Calculated properties

Within rev-vdW-DF2, a neutral Mg antisite on the La site (Mg_La) (10-fold site) in La₄MgOS₆ (P6₃mc, no. 186) (24-atom cell) is found to have a computed largest spacing between adjacent energy levels near the Fermi level of 2.578 eV and a computed HOMO-LUMO energy gap ΔEHL of 0.000 eV.